DFT results

LiTaS3 in Pnma
functional: PBEsol
remark: doubtful: the gap is so narrow that the bands may be inverted
CBM effective mass: 0.54 m₀

Mg2HgSe2Te in Cmc21
functional: PET-MAD-S 1.6 (machine-learned potential)
arithmetic mean of the Voigt and Reuss shear moduli: 15.77 GPa
Young's modulus (Voigt–Reuss–Hill average): 42.15 GPa
Poisson's ratio (Voigt–Reuss–Hill average): 0.337
longitudinal acoustic velocity (polycrystalline average): 3.574 km/s
polycrystalline transverse sound velocity: 1.773 km/s
Debye temperature derived from elastic moduli: 191.7 K

Pt2CoNi9 in P4/mmm, on the lattice of Mn2CoNi9
functional: r2SCAN
mean nearest-neighbor separation: 2.457 angstrom
⟨d⟩ from the Pt site to its 12 NNs: 2.527 angstrom

Mo2AlN in P63/mmc
functional: r2SCAN
a-axis length: 2.833 angstrom
unit-cell parameter c: 14.67 angstrom
calculated density: 7.585 g cm⁻³
mean nearest-neighbor separation: 2.318 angstrom
shortest N nearest-neighbour distance: 2.162 angstrom
maximum first-shell bond length around nitrogen: 2.162 angstrom